{"compound": "GdY2Mg3ZnTl2", "space_group": "#38", "method": "r²SCAN", "zinc 3d occupation number per atom": 10, "zinc 3d band centre (filled states only, Fermi level at zero) [eV]": -7.19, "thallium 6s occupation number per atom": 1.4, "thallium 6s band centre (filled states only, Fermi level at zero) [eV]": -7.05, "thallium 6p occupation number per atom": 3.0, "thallium 6p band centre (filled states only, Fermi level at zero) [eV]": -1.63}
{"compound": "Na5AmNbP4", "space_group": "#9", "method": "r²SCAN", "nearest-neighbour bond length d(Nb–P) [Å]": 2.38, "nearest-neighbour bond length d(Na–P) [Å]": 2.84, "nearest-neighbour bond length d(Am–P) [Å]": 2.89}